At the r2SCAN+rVV10 level, a 4-atom Mg cluster on monolayer WSe2 (lowest flat-lying form) shows a shortest intracluster Mg–Mg distance of 3.10 angstrom, a minimum distance to surface Se atoms of 2.98 angstrom, a Q_Bader of the cluster of 1.92 e, a total Hirshfeld spin moment of the cluster of 0.0 μB and a cluster–substrate binding energy excluding the relaxation of the detached cluster (positive = bound) of 1.71 eV.